Simulation summary

Calculations on LuSnSbO6 [P312] with vdW-DF2 yield a bulk modulus of 134 GPa.

Calculations on GaNbO4 [I-4] with DFT-PBEsol (remark: doubtful) yield a mean electron mass of 0.88 electron masses.

With DFT (LDA), we obtain for C15 V2Ta [Fd-3m, #227] an energy of formation of -0.10 eV per atom.

Calculations on Mg3Ir2RuIn3 [P-62m] with WC yield a calculated band gap of 0.00 eV.

With TM, we obtain for NiCoTi [Imma, #74] (remark: doubtful: it includes the strain energy of another functional's geometry) an energy of mixing from TiCo2 and TiNi2 in the Fd-3m structure of 11.44 meV/atom.

Calculations on In2Bi2SO5 [P1, #1] with DFT-PBEsol yield a static permittivity of 28.6.

With DFT-PBEsol, we obtain for Zn2TaMg [Fm-3m, #225] a density of states within about 0.2 eV of the Fermi level of 0.899 states/eV per atom, a mean Fermi velocity of 3.197 10⁵ m/s, a shear modulus (Hill average) of 32.80 GPa, a Young's modulus (Hill average) of 89.53 GPa, an elastic constant C11 of 123.3 GPa and an elastic constant C12 of 103.6 GPa.

Calculations on CdGaAsSe [R3m] with RPA@r²SCAN yield an energy of formation of -0.55 eV per atom.

With PET-OMat-S+D3(BJ) (machine-learned potential), we obtain for In3GaSe3S [R3m] a lowest optical phonon at the zone centre (negative if imaginary) of 18.30 cm⁻¹.

With rVV10, we obtain for Al2SeSBr2 [P-1, #2] (remark: doubtful: it relaxed to a cell whose proportions differ from the given one's by over 8%) a lowest optical phonon at the zone centre (negative if imaginary) of 42.95 cm⁻¹.

With DFT-PBEsol, we obtain for ZnCaFr2I6 [P-3m1, #164] an elastic constant C13 of 3.74 GPa, an elastic constant C33 of 25.72 GPa, an elastic constant C44 of 0.39 GPa and a Poisson's ratio (Hill average) of 0.378.

With DFT-PBEsol, we obtain for Co7Al [Fm-3m] a bulk modulus of 222 GPa.

With hybrid DFT (HSE06), we obtain for PtRu4Ti [F-43m, #216] a density of states within about 0.2 eV of the Fermi level of 0.798 states/eV per atom.

With r²SCAN+SOC, we obtain for GaCu7 [Fm-3m, #225] a calculated band gap of 0.00 eV.

Calculations on GaZnY [P6_3mc, #186] with MS2 yield a density of states within about 0.2 eV of the Fermi level of 0.188 states/eV per atom.

Calculations on HfTe [I41md] with SCAN yield a volume of 22.9 Å³ per atom.

With hybrid DFT (HSE06), we obtain for MoTi4Nb3 [P4/mmm, #123] a density of states within about 0.2 eV of the Fermi level of 1.412 states/eV per atom.

Calculations on MoN [P63/mmc] (-2.4% biaxial strain in the (10-10) plane) with DFT (r2SCAN) yield a lattice constant c of 11.12 Å, a density of 9.428 g/cm³, a mean distance to the nearest neighbour of 2.126 Å, a shortest distance from Mo to its first shell of neighbours of 2.109 Å, a longest distance from Mo to its first shell of neighbours of 2.186 Å and a strain normal to the (10-10) plane of 1.787 %. In the lab, unstrained MoN (hexagonal) shows a density of 9.2 g/cm³ (298 K).

With PET-MAD-S 1.6 (machine-learned potential), we obtain for KIF2 [P6_3/mmc, #194] an elastic constant C11 of 33.56 GPa, an elastic constant C12 of 10.81 GPa, an elastic constant C13 of 13.82 GPa, an elastic constant C33 of 31.73 GPa and an elastic constant C44 of -6.46 GPa.

With hybrid DFT (HSE06), we obtain for AlScMgO4 [Imma, #74] a lowest optical phonon at the zone centre (negative if imaginary) of 162.3 cm⁻¹.

Calculations on AuYSrSe3 [Cmcm, #63] with DFT-PBEsol yield an energy of formation of -1.49 eV per atom.

With DFT-PBEsol, we obtain for Sr2SbSnAs [P2_1/m, #11] an energy of formation of -0.79 eV per atom.

With r²SCAN+rVV10, we obtain for stannite-type CuMn2InSe4 [I-42m] (-1.5% biaxial strain in the (001) plane) a net moment of 0.00 μB per atom.

With RPA@r²SCAN, we obtain for VB4 [Immm, #71] an energy of formation of -0.26 eV per atom.

Calculations on Sn3Pb2HgTe6 [C2/m, #12] with DFT (r2SCAN) yield an energy of formation of -0.30 eV per atom.

Calculations on MnHfN2 [P3m1] with hybrid DFT (HSE06) (remark: doubtful: a missing or small moment may come from starting with too little spin, or none) yield a lowest optical phonon at the zone centre (negative if imaginary) of 187.7 cm⁻¹.

With DFT (r2SCAN), we obtain for Hf2SiO [P6_3/mmc, #194] (+1.5% biaxial strain parallel to (0001), zero out-of-plane strain) a lowest optical phonon at the zone centre (negative if imaginary) of 57.43 cm⁻¹.

Calculations on YNa2AgCl6 [R3, #146] (lattice parameters set to KNa2YCl6 values) with DFT (r2SCAN) (remark: without LO-TO splitting) yield a top optical phonon of 255 cm⁻¹.

With DFT (r2SCAN), we obtain for ZrSnO4 [Cmmm] (at 4 GPa) (remark: without LO-TO splitting) a top optical phonon of 787 cm⁻¹.

Calculations on Zn3MnTe4 [P-42m, #111] ((110)-plane biaxial strain: -1.6%) with DFT (r2SCAN) yield a volume of 28.8 Å³ per atom.

With hybrid DFT (HSE06), we obtain for CsInW2O8 [P-3m1] a volume of 21.0 Å³ per atom.

With DFT (r2SCAN), we obtain for CoNbTiSi2 [I-4m2, #119] a net moment of 0.49 μB per atom.